Simulation summary

[DFT (PBE)] Cu2Sb-type manganese aluminum germanide (P4/nmm, No. 129), (100) slab, 3.8 Å thin film: net spin moment = 1.00 μB/atom
[DFT (PBEsol)] monoclinic CoFe (P2₁/m, No. 11), (010) slab, 8.0 Å thin film: net spin moment = 2.26 μB/atom